Calculated properties

We ran HSEsol on a 2D slab of ferrous chloride (2L, parallel, top-layer Cl over bottom-layer Fe) and found that its net magnetic moment μ is 1.33 μB per atom.

We ran DFT-HSE06 on YHf2N3 (space group P-3m1) (remark: doubtful: it includes the strain energy of another functional's geometry) and found that its E_f is -1.92 eV atom⁻¹.

We ran SevenNet-l3i5 (machine-learned potential) on BaPbBr (space group R-3m) and found that its E_f is -1.36 eV atom⁻¹.

When CsZnP (space group P63/mmc) is calculated with DFT-PBEsol, the E_f is -0.41 eV atom⁻¹.